At the PBEsol+D3 level, a 2D slab of rhombohedral bismuth selenide (layer count 3) shows an E_vac − E_VBM of 5.36 eV.
At the BLYP level, a (11-20)-oriented surface of ordered Ge0.25Si0.75 [#160] (film thickness: 7.8 Å, termination: H) shows an E_vac − E_VBM of 4.48 eV.
At the PBE level, a (10-10)-oriented surface of w-boron nitride (6.6 Å thick film) shows an E_vac − E_VBM of 5.75 eV.
At the PBE level, the (0001) surface of alpha-quartz GeO2 [P3221] (5.7 Å film) shows an E_vac − E_VBM of 8.14 eV.
According to HSE06@PBE, a (10-11)-oriented surface of ilmenite-type lithium niobate [#148] (8.7 Å thick film) has an E_vac − E_VBM of 8.51 eV.
According to r2SCAN, a 2D slab of ordered W0.5Mo0.5Te2 [#8] (layer count 3) (remark: doubtful) has an E_vac − E_VBM of 4.83 eV.
At the LDA level, a 2D slab of ordered Hf0.8Ti0.2Se2 [#12] (1-layer) shows an E_vac − E_VBM of 5.69 eV.
At the LDA level, a 2D slab of chromium thiophosphate [#12] (layer count 2) shows an E_vac − E_VBM of 5.79 eV.